Computed values

HCl(ads) on Ir(111) was studied in r2SCAN+rVV10//rev-vdW-DF2 (remark: the same calculation in rev-vdW-DF2 missed its lab check), where its adsorbate binding energy (negative = attractive) equals -0.39 eV.